Formula	Symmetry	System	Functional	Result	experiment
Ga3PAsSb	Cm	on the lattice of Al3PAsSb	hybrid DFT (HSE06)	calculated smallest direct gap 1.089 eV	-
Cu2CdGeSSe3	Cm	at 4 GPa	hybrid DFT (HSE06)	calculated smallest direct gap 1.239 eV	-
HfZr2GeC4	P3m1	-	hybrid DFT (HSE06)	calculated smallest direct gap 1.688 eV	-
Mg4HfSiO8	F-43m	-	DD-r2SCANH	calculated smallest direct gap 8.033 eV	-
In3PAsBi	Imm2	-	r2SCAN50	calculated smallest direct gap 1.625 eV	-
AgAuAl2O4	P-6m2	at 10 GPa	hybrid DFT (HSE06)	calculated smallest direct gap 2.547 eV	-
Sb4Se4BrCl3	P3m1	-3.6% uniaxial strain along [1-100], other dimensions held	r2SCAN0	calculated smallest direct gap 2.191 eV	-
rock-salt magnesium selenide	Fm-3m	+3.6% shear strain between [110] and [001]	hybrid DFT (HSE06)	calculated smallest direct gap 3.404 eV; energy relative to the unstrained cell 3.834 meV/atom; shear stress 1.686 GPa	unstrained MgSe (zincblende, F-43m): band gap 4.0 eV